{"formula": "S diffusion along the coherent interface of Ir(111) with Ru(0001)", "case": "coincidence lattice with 1:1 surface cells, θ = 0°, ε(Ru) = 0.5%, 0.5%", "xc": "DFT-r2SCAN", "remark": "this method missed its lab check; an idealized interface", "S–V pair migration energy along [-101] (Ir sites) [eV]": 1.91, "S–V pair migration energy along [1-21] (Ir sites) [eV]": 1.91, "migration activation energy E_m of interstitial(cy) S parallel to [-101] [eV]": 0.98, "migration activation energy E_m of interstitial(cy) S parallel to [1-21] [eV]": 0.98}